Calculations on monoclinic CuRb<sub>2</sub>Te<sub>2</sub> (space group C2/m) with r2SCAN+rVV10 yield a unscreened plasma energy of free electrons of 2.09 eV, a least unscreened plasma energy over polarisations of 0.19 eV, a lowest plasmon of 1.76 eV, a width of clear window above plasmon of 1.43 eV, a sunlight absorbed by an opaque piece of 67 % and a daylight through a 10 nm film of 96 %.